DFT-r2SCAN run on NbNiSn(110) surface (space group F-43m), 6.3 Å thick film finished: density of states within about 0.2 eV of the Fermi energy = 0.551 states/eV per atom
DFT (LDA) run on Nb4Ru5Ir (space group P-1) finished: density of states within about 0.2 eV of the Fermi energy = 0.667 states/eV per atom
r²SCAN+rVV10 run on Ni3Ge2(0001) surface (space group R-3m), 12.2 Å thick film finished: density of states within about 0.2 eV of the Fermi energy = 0.590 states/eV per atom
WC run on IrCu3Al6, (11-20) thin film, thickness ≈ 8 Å finished: density of states within about 0.2 eV of the Fermi energy = 0.279 states/eV per atom
DFT-r2SCAN run on Pd5AuIn6(001) surface (space group P2/m), 7.0 Å thick film (remark: doubtful) finished: density of states within about 0.2 eV of the Fermi energy = 0.484 states/eV per atom
EV93 run on YAgAl4Ge2 (space group R-3m) finished: density of states within about 0.2 eV of the Fermi energy = 0.200 states/eV per atom
DFT-PBEsol run on MgCu2Zn4 (space group R-3m) finished: density of states within about 0.2 eV of the Fermi energy = 0.191 states/eV per atom
DFT-r2SCAN run on RuNi2Cu (space group P4/mmm), (110) surface, 3.6 Å film finished: density of states within about 0.2 eV of the Fermi energy = 1.180 states/eV per atom
DFT-HSE06 run on La2Pd6Sn (space group P-3m1), (10-11) surface, 15.4 Å film finished: density of states within about 0.2 eV of the Fermi energy = 0.441 states/eV per atom
DFT-HSE06 run on Zr2WSi2 (space group P4/mbm) finished: density of states within about 0.2 eV of the Fermi energy = 0.246 states/eV per atom
DFT-PBEsol run on PtNi2(001) surface (space group I4_1/amd), 16.5 Å thick film finished: density of states within about 0.2 eV of the Fermi energy = 1.531 states/eV per atom, spin polarisation in the vicinity of the Fermi level = -62.57 %, largest local spin magnetic moment μ_spin = 0.791 μ_B
DFT-r2SCAN run on Hf2ZrC2N(10-10) surface (space group P-3m1), 8.4 Å thick film finished: density of states within about 0.2 eV of the Fermi energy = 0.543 states/eV per atom
DFT-PBEsol run on TiPtAu, (001) thin film, ≈8-Å-thick layer with the outermost Au substituted by Ag, indices in the ordered crystal's lattice basis finished: density of states within about 0.2 eV of the Fermi energy = 0.979 states/eV per atom
N12 run on HfCu4Zn4 (space group I4/mmm), (100) surface, 8.4 Å film (remark: doubtful) finished: density of states within about 0.2 eV of the Fermi energy = 0.340 states/eV per atom
DFT-HSE06 run on Hf6VAs2(10-10) surface (space group P-62m), 6.4 Å thick film finished: density of states within about 0.2 eV of the Fermi energy = 0.854 states/eV per atom
DFT-HSE06 run on ScHf4Zn5 (space group P4/mmm), (110) surface, 9.2 Å film finished: density of states within about 0.2 eV of the Fermi energy = 0.565 states/eV per atom
r²SCAN+D3(BJ) run on MgScCu2Ga2(11-20) surface (space group P-3m1), 8.5 Å thick film finished: density of states within about 0.2 eV of the Fermi energy = 0.454 states/eV per atom
DFT-HSE06 run on Pt3NiAl5(11-20) surface (space group P3m1), 6.2 Å thick film finished: density of states within about 0.2 eV of the Fermi energy = 0.389 states/eV per atom
DFT-PBEsol run on Hf2TiIrO8(100) surface (space group Cmm2), 10.0 Å thick film finished: density of states within about 0.2 eV of the Fermi energy = 0.403 states/eV per atom, spin polarisation in the vicinity of the Fermi level = 8.96 %, largest local spin magnetic moment μ_spin = 0.695 μ_B
DFT-r2SCAN run on ScAu2Si(001) surface (space group Cmcm), 3.5 Å thick film finished: density of states within about 0.2 eV of the Fermi energy = 0.755 states/eV per atom
DFT-r2SCAN run on ordered W0.2Mo0.8Ge2(010) surface (space group Fmmm), 8.2 Å thick film finished: density of states within about 0.2 eV of the Fermi energy = 0.549 states/eV per atom
DFT-HSE06 run on Co2PtSi2(100) surface (space group P4/mbm), 13.2 Å thick film (remark: doubtful: a missing or small moment may come from starting with too little spin, or none) finished: density of states within about 0.2 eV of the Fermi energy = 0.465 states/eV per atom
DFT-HSE06 run on ScPdSi (space group Pnma), (001) surface, 11.2 Å film finished: density of states within about 0.2 eV of the Fermi energy = 0.528 states/eV per atom
DFT-PBEsol run on Sc2Cu2Bi(101) surface (space group P4/mbm), 8.4 Å thick film finished: density of states within about 0.2 eV of the Fermi energy = 0.687 states/eV per atom
HISS run on CoMnS3(010) surface (space group P2_1/m), 9.8 Å thick film finished: density of states within about 0.2 eV of the Fermi energy = 0.115 states/eV per atom, spin polarisation in the vicinity of the Fermi level = 99.99 %, largest local spin magnetic moment μ_spin = 3.480 μ_B
DFT-r2SCAN run on Ti2NbCo3 (space group Imma), (001) surface, 11.7 Å film finished: density of states within about 0.2 eV of the Fermi energy = 0.871 states/eV per atom
DFT-PBEsol run on Cd6SSe5(010) surface (space group Cmmm), 16.8 Å thick film finished: density of states within about 0.2 eV of the Fermi energy = 0.271 states/eV per atom
DFT (LDA) run on Zr3IrNi2Zn3(10-10) surface (space group P-62m), 6.1 Å thick film finished: density of states within about 0.2 eV of the Fermi energy = 1.064 states/eV per atom
MS-PBEl run on NbGe, (001) film, about 10 Å thick, with Mn for the outermost Nb finished: density of states within about 0.2 eV of the Fermi energy = 0.600 states/eV per atom, spin polarisation in the vicinity of the Fermi level = -1.82 %, largest local spin magnetic moment μ_spin = 3.650 μ_B
vdW-DF-cx run on Mn2Al3Si2(010) surface (space group Cm), 7.5 Å thick film finished: density of states within about 0.2 eV of the Fermi energy = 0.413 states/eV per atom, spin polarisation in the vicinity of the Fermi level = -44.73 %, largest local spin magnetic moment μ_spin = 2.320 μ_B
DFT-HSE06 run on Ti5Pd (space group P4/mmm) finished: density of states within about 0.2 eV of the Fermi energy = 0.682 states/eV per atom
DFT (LDA) run on InSn(001) surface (space group Pmmn), 13.4 Å thick film finished: density of states within about 0.2 eV of the Fermi energy = 0.413 states/eV per atom